vdW-DF-cx run on (001)-oriented PdNi surface (space group Pmmn, no. 59), 16.2 Å thick film finished: workfunction = 4.59 eV
PBEsol run on (110)-oriented tetragonal GeO2 surface, 15.9 Å thick film (remark: doubtful: it includes the strain energy of another functional's geometry) finished: surface energy = 1.16 J/m2